{"formula": "ordered Al₀.₂₅In₀.₇₅N", "sg": "P-43m, #215", "xc": "r2SCAN+D3(BJ)", "V/N [Å3/atom]": 14.0}
{"formula": "TaZrN (100)", "sg": "P4/nmm, #129", "case": "7.7 Å film", "xc": "PET-OMAD-S (machine-learned potential)", "surface energy σ [J/m^2]": 2.26}
{"formula": "alpha-iron (111)", "case": "11.3 Å film", "xc": "PBE", "net spin moment [μB per atom]": 2.23}
{"formula": "In2AlSb3", "sg": "P3m1", "case": "neutral F interstitial, 24-atom cell, from the pure elements", "xc": "PBE", "remark": "doubtful: it includes the strain energy of another functional's geometry", "E_form [eV]": -3.09}
{"formula": "ordered Sc₀.₆In₀.₂Al₀.₂N", "sg": "Cm, #8", "case": "oxygen atom occupying a nitrogen lattice site (next to 1 In and 5 Sc), 1 in 15", "xc": "r2SCAN+D3(BJ)", "calculated widest band gap in the vicinity of the Fermi level [eV]": 1.417, "calculated energy gap between occupied and unoccupied states [eV]": 0.000}
{"formula": "4H-silicon carbide", "sg": "P6₃mc, #186", "case": "nitrogen atom occupying a carbon lattice site (site 2 of 2), 6.25% N", "xc": "PBE", "remark": "doubtful", "total magnetic moment per cell [Bohr magnetons]": 0.187, "maximum spin magnetic moment on a single atom [Bohr magnetons]": 0.012}
{"formula": "Sr₄BiSb (100)", "sg": "I4mm, #107", "case": "10.0 Å film", "xc": "vdW-DF-cx", "remark": "doubtful: it includes the strain energy of another functional's geometry", "surface energy σ [J/m^2]": 0.72}
{"formula": "MoReS₄", "sg": "Cm, #8", "case": "two-dimensional crystal, 2 layers", "xc": "PBE+D3(BJ)", "WF [eV]": 4.43}
{"formula": "fluorite-type cobalt disilicide", "sg": "Fm-3m, #225", "case": "indium atom occupying a silicon lattice site, 1 in 16", "xc": "PBEsol", "density of states within about 0.4 eV of the Fermi energy [states/eV per atom]": 0.395}
{"formula": "Ge₃Si₂C", "sg": "Cm, #8", "case": "neutral carbon vacancy (next to 1 Ge and 3 Si), 36-atom cell", "xc": "PBEsol", "density of states within about 0.4 eV of the Fermi energy [states/eV per atom]": 0.130}
{"formula": "CoNi4", "sg": "C2/m", "case": "(001) surface, 10.5 Å film", "xc": "PBEsol", "density of states within about 0.2 eV of the Fermi energy [states/eV per atom]": 1.508, "near-EF spin polarization [%]": -76.78, "maximum spin magnetic moment on a single atom [Bohr magnetons]": 1.683}
{"formula": "AuCd", "sg": "R-3m, #166", "case": "neutral cadmium vacancy, 32-atom cell", "xc": "PBEsol", "density of states within about 0.4 eV of the Fermi energy [states/eV per atom]": 0.295}
{"formula": "As2O3", "sg": "P21/c", "case": "sheet, 1 layer", "xc": "HSE06@PBE", "ionization potential [eV]": 7.04}
{"formula": "Pb₂CGe (11-20)", "sg": "R3m, #160", "case": "8.1 Å film", "xc": "PBEsol", "remark": "doubtful: the cells may differ in a second way, such as a distortion that only some of them made, so their differences needn't come from the stated change", "surface energy σ [J/m^2]": -0.04}
{"formula": "SnSi2C3", "sg": "Imm2", "case": "(100) surface, 9.7 Å film", "xc": "LDA", "remark": "doubtful: it includes the strain energy of another functional's geometry", "surface energy σ [J/m^2]": 2.59}
{"formula": "Nb₅Sb₄", "sg": "I4/m, #87", "case": "neutral interstitial oxygen, 27-atom cell, from the pure elements", "xc": "PBE", "E_form [eV]": -2.51}
{"formula": "zinc-blende gallium bismuthide", "case": "selenium atom occupying a bismuth lattice site, 25% Se", "xc": "r²SCAN", "remark": "doubtful", "density of states within about 0.4 eV of the Fermi energy [states/eV per atom]": 0.247}
{"formula": "ordered In₀.₅Al₀.₅N", "case": "(11-20) thin film, about 8 Å thick (on the ordered crystal's own axes), with Sc for the outermost In", "xc": "HSE06", "calculated VBM–CBM gap [eV]": 2.71}
{"formula": "ZrSiGe₂O₈", "sg": "P2/m, #10", "xc": "MACE-MPA-0 (machine-learned potential)", "V/N [Å3/atom]": 10.1}
{"formula": "PdNiGeSi (100)", "sg": "Pmn2₁, #31", "case": "6.7 Å film", "xc": "PET-OMat-S (machine-learned potential)", "surface energy σ [J/m^2]": 1.20}
{"formula": "ordered Cd₀.₂₅Hg₀.₇₅Te", "sg": "Pmm2, #25", "case": "gallium atom occupying a mercury lattice site (site 1 of 4), 1 in 12", "xc": "r2SCAN+D3(BJ)", "remark": "doubtful", "energy of substitution [eV]": 0.02}
{"formula": "Ti₃Ir₃GeSi₂", "sg": "P3, #143", "case": "neutral silicon vacancy (next to 6 Ir and 3 Ti), 27-atom cell", "xc": "r²SCAN", "density of states within about 0.4 eV of the Fermi energy [states/eV per atom]": 0.515}
{"formula": "Mg4Se3Te", "sg": "Cm", "case": "(010) surface, 8.6 Å film", "xc": "SevenNet-l3i5+D3(BJ) (machine-learned potential)", "surface energy σ [J/m^2]": 0.59}
{"formula": "HfWN2", "sg": "P-6m2", "case": "(11-20) surface, 4.4 Å film", "xc": "revPBE", "remark": "doubtful: it includes the strain energy of another functional's geometry", "surface energy σ [J/m^2]": 2.46}